Computed values

At the DFT-PBE level, TiAl3-type TaGa3 (remark: doubtful) shows an orientationally averaged unscreened plasma frequency of 2.699 eV and an in-plane Drude plasma frequency of 2.705 eV.
According to LAK, Pb2SSe (P4/mmm) has a volume of 29.7 Å³/atom.